Simulation summary

According to HSE, Na2PbF4 (Fd-3m) has a theoretical E_gap of 5.47 eV. At the r²SCAN+rVV10 level, orthorhombic C₈H₆Br₂O (P2₁2₁2₁) shows a CBM effective mass of 7.20 m0. At the r²SCAN level, tetragonal CaAu₂Al₂ (P4/nmm) shows an atomic volume of 20.1 A^3/atom. At the r²SCAN level, tetragonal Ti₂Ni₂Pt₂ZnAl (P4̄m2) shows a mean Bader effective charge QB of Ti of 1.54 e, a mean Bader effective charge QB of Ni of -0.56 e, a mean Bader effective charge QB of Pt of -2.07 e, a mean Bader effective charge QB of Zn of 0.29 e and a mean Bader effective charge QB of Al of 1.88 e.